Calculated properties

Crystal, Symmetry, System, Method, Remark, Result
bilayer of α-In2Se3 (fourfold side down) on α-In2Se3 (fourfold side up) midway between AcBbA BcCaB and AcBbA CaAbC stacking, -, "P⊥ = 4 GPa, sites bottom → top, anions uppercase", HSE06-D3(BJ) on r2SCAN+rVV10 geometries, "not checked against measurements; a layer's own planes slip at some shifts, so it may keep its form only by symmetry; sensitive to the layer spacing, which this method didn't relax", energy (enthalpy) relative to AcBbA BcCaB stacking 76.57 meV per unit cell
amorphous Ga-Zn oxide (Ga:Zn = 1:5), -, "O atom (bonded to 4 Zn; 3.81 Å from the defect) at an O vacancy (charge 0; the missing O was bonded to 4 Zn; nearest metals Zn at 1.5 Å, Zn at 1.6 Å, Zn at 2.3 Å, Zn at 2.4 Å and Zn at 3.6 Å)", r²SCAN, such values missed their lab check; a learned potential made the glass, C_Q(¹⁷O) -3.68 MHz; EFG tensor asymmetry 0.33
amorphous-phase InGaZnO4, -, "O atom (neighbours Ga at 1.88 Å (which has 4 O), Ga at 1.90 Å (4 O), In at 2.12 Å (5 O); 2.72 Å from the defect) at an O vacancy (charge +1; the missing O was bonded to 2 In and 2 Ga; nearest metals In at 2.0 Å, Ga at 2.1 Å, Ga at 2.3 Å, In at 2.6 Å and Zn at 2.9 Å)", LAK on r2SCAN geometries, a learned potential made the glass; it may ionize in a larger cell; this form is never the stable one in HSE06, integrated s spin density within the atom's PAW sphere 0.014 electrons; p contribution to the atom's net spin in its projector augmented-wave (PAW) sphere 0.068 electrons
A-La2O3, -, "hydrogen-hydrogen pair (H(i)–H(i)), lowest-energy configuration for each charge state", DD-r2SCAN, not checked against measurements, "ΔV_rel (q = +2, EF = EV) 17.2 Å³; relaxation volume for q = +2, EF at the CBM 18.2 Å³; dΔE_f/dε for (001) in-plane biaxial strain (positive in tension), q = +2, εF = 0 at the VBM -62 meV/%; strain sensitivity of the defect formation energy under [100] uniaxial tensile stress, signed minimum over orientations (q = +2, Fermi level at VBM) -21 meV/%; formation energy change per unit tensile strain under [100] uniaxial stress, highest value over orientations, q = +2, EF at the valence band maximum 5 meV/%"
La3Nb2N6, "I4/mmm, tetragonal", r2SCAN-relaxed structure, r²SCAN, -, "(ρ₀λ)_a, constant mean free path 24.9 ×10⁻¹⁶ Ω m²; product of bulk resistivity and electron mean free path for current along c, with constant mean free path 532 ×10⁻¹⁶ Ω m²; ρ0λ from the directionally averaged conductivity in the constant-mean-free-path approximation 36.6 ×10⁻¹⁶ Ω m²"
a-Ga-Zn-O (cation ratio Ga:Zn = 1:1), -, "Ga atom (bonded to 4 O at 1.79 to 1.85 Å), pristine, quenched model 2", LAK on r2SCAN geometries, such values missed their lab check; a learned potential made the glass, C_Q(⁷¹Ga) -15.9 MHz
Re(0001) with 3.8 Cl per nm² on its terrace, -, "etch step *ReO3 + *Cl → ReO3Cl(g) (the Re is an adatom, and takes Cl from the terrace), 1.05 nm² cell", r2SCAN+rVV10, not checked against measurements; a higher saddle may lie on the way; other bonds change too, "activation barrier 1.63 eV; reverse barrier from the adsorbed products 1.43 eV; effective barrier including desorption, defined as the largest rise from any state to a later state 4.33 eV"
an extra Ru atom in hydrogenated amorphous silicon nitride (SiN:H) with 20% H, -, "charge 0, mean over cells", HSE06 on r2SCAN geometries, not checked against measurements; the glass is a bond-switching model; a lower path may be missing; an electronic state is unsure, "effective migration barrier over 10 Å, measured from the lowest site 3.12 eV"